monoclinic Ag1 Cr3 O8 (#12), T/K = 300 by r²SCAN+U -> size of cubic forces relative to harmonic forces in per cent for classical thermal motion 15, percentage contribution of four-phonon processes to the scattering of heat-carrying phonons 16, percentage contribution of tunneling to thermal conductivity 13
Cd2TeS (R3m), at 300 K by r²SCAN+rVV10 -> size of cubic forces relative to harmonic forces in per cent for classical thermal motion 23, percentage contribution of four-phonon processes to the scattering of heat-carrying phonons 34, percentage contribution of tunneling to thermal conductivity 2
rhombohedral Cd1 S1 (#160), T/K = 300 by r²SCAN+rVV10 -> size of cubic forces relative to harmonic forces in per cent for classical thermal motion 24, percentage contribution of four-phonon processes to the scattering of heat-carrying phonons 38, percentage contribution of tunneling to thermal conductivity 1
orthorhombic Au1 Bi1 O3 (#57), T/K = 300 by r²SCAN -> size of cubic forces relative to harmonic forces in per cent for classical thermal motion 15, percentage contribution of four-phonon processes to the scattering of heat-carrying phonons 18, percentage contribution of tunneling to thermal conductivity 23
Ruddlesden-Popper Sr2MnO4, T/K = 600 by r²SCAN+U -> size of cubic forces relative to harmonic forces in per cent for classical thermal motion 20, percentage contribution of four-phonon processes to the scattering of heat-carrying phonons 11, percentage contribution of tunneling to thermal conductivity 8
face-centered cubic Pt, T/K = 600 by r²SCAN -> size of cubic forces relative to harmonic forces in per cent for classical thermal motion 22, percentage contribution of four-phonon processes to the scattering of heat-carrying phonons 15, percentage contribution of tunneling to thermal conductivity 1
triclinic Cu1 Ge4 O12 Yb2 (#2), T/K = 300 by r²SCAN -> size of cubic forces relative to harmonic forces in per cent for classical thermal motion 15, percentage contribution of four-phonon processes to the scattering of heat-carrying phonons 12, percentage contribution of tunneling to thermal conductivity 8
rhombohedral Al2 Mg1 Se4 (#166), T/K = 600 by r²SCAN+rVV10 -> size of cubic forces relative to harmonic forces in per cent for classical thermal motion 26, percentage contribution of four-phonon processes to the scattering of heat-carrying phonons 17, percentage contribution of tunneling to thermal conductivity 2